Simulation summary

am-SiO<sub>2</sub> with a surface OH concentration of 4.1 per nm², Cl atom (bonded to Al; accepting an H bond from O; one of 3 alike) of intact adsorbed AlCl3, coverage 0.69 per nm² by HSE06 ΔSCF on r2SCAN+rVV10 geometries (remark: its lab check passed, but had no case like this; one small patch, and a learned potential made the glass; the surface is metastable, as it has a lower form) -> E<sub>B</sub>(Cl 2p3/2) (adsorbate-free surface E<sub>vac</sub> = 0, calibrated to one experimental line) 205.11 eV
clean RuAl(110), Cl atom (bonded to 2 Ru and Al of the surface; one of 3 alike) of reacted GeCl4 (split into ClGe (on Ru) and 3 × Cl (on Al and Ru)), coverage 1.00 per nm² by r2SCAN ΔSCF on r2SCAN+rVV10 geometries (remark: its lab check passed, but had no case like this; other products may be lower) -> Fermi-referenced Cl 2p3/2 XPS binding energy calibrated to a single measured peak 198.90 eV
Mo(110) (clean surface), Cl atom (bonded to 3 Mo of the surface) of reacted ClF3 (split into Cl (on Mo) and 3 × F (on Mo)), coverage 0.89 per nm² by PBEsol ΔSCF on r2SCAN+rVV10 geometries (remark: its lab check passed, but had no case like this; other products may be lower) -> Fermi-referenced Cl 2p3/2 XPS binding energy calibrated to a single measured peak 199.46 eV
clean (-111) face of ZrO<sub>2</sub> in the monoclinic phase, Cl atom (bonded to Zr of the surface) of reacted HCl (split into Cl (on Zr) and H (on O)), coverage 0.75 per nm² by r2SCAN ΔSCF on r2SCAN+rVV10 geometries (remark: its lab check passed, but had no case like this; other products may be lower) -> E<sub>B</sub>(Cl 2p3/2) (adsorbate-free surface E<sub>vac</sub> = 0, calibrated to one experimental line) 203.24 eV